Simulation summary

## beta′-Mg9Si5, arsenic substituting for silicon (site 1 of 3), sublattice concentration 1/10
DFT-PBEsol results
D(E) averaged from about 0.4 eV below to about 0.4 eV above EF: 0.219 states/eV per atom

## NdIrSi3 in I4mm, (100) surface, 8.4 Å film
DFT-PBEsol results
D(E) averaged from about 0.2 eV below to about 0.2 eV above EF: 1.221 states/eV per atom
spin polarisation near the Fermi level: 63.19 %
largest single-site spin moment (m_max): 3.280 μ_B